First-principles data

| Crystal | Space group | System | Method | Result |
|---|---|---|---|---|
| titanium tungsten silicide Ti2WSi2 | P4/mbm, #127 | - | HSE06 | computed band gap 0.00 eV |
| Sn2S2SeTe | P3m1, #156 | - | rVV10 | lowest zone-center optical phonon frequency (negative if imaginary) 24.75 cm⁻¹ |
| BSi2P | I-42d, #122 | - | PBEsol | θD from the mean sound velocity 794.2 K |
| Mg2Na2Si2O7 | P-31m, #162 | - | PET-OMAD-S (machine-learned potential) | volume per atom 10.8 Å³/atom |
| SnNb2S2Se4 | P3m1, #156 | - | r²SCAN+D3(BJ) | lowest zone-center optical phonon frequency (negative if imaginary) 22.88 cm⁻¹ |
| YNi4Ge | Cmmm | - | r2SCAN | electronic density of states near the Fermi level (within about 0.2 eV) 0.638 states/eV per atom |
| marcasite-type ruthenium dinitride | - | +4.5% uniaxial strain along [001], other dimensions held | PET-OMAD-S (machine-learned potential) | ΔE vs. the undeformed cell 20.44 meV atom⁻¹; uniaxial stress (+ tensile, − compressive) 15.45 GPa |
| In2STe2 | Imm2 | - | DD-r²SCANH | computed smallest direct gap 2.031 eV |